Ca2CeO4 (Pbam) by a calculation of effective masses (r²SCAN on HSE06's structure, without spin-orbit coupling) (remark: or more) → electron effective mass in the heaviest direction 50 mₑ